Calculated properties

r2SCAN meta-GGA predicts that Zr2PtPd (P21/m) (on the lattice of Zr2PtNi) has a mean distance to the nearest neighbour of 2.723 Å and a mean distance from the Pd site to its 9 nearest neighbours of 2.786 Å.